DFT results

With r2SCAN + SOC, we obtain for Hg2CeF8 in I-42m a SOC-corrected r2SCAN band gap of 1.83 eV.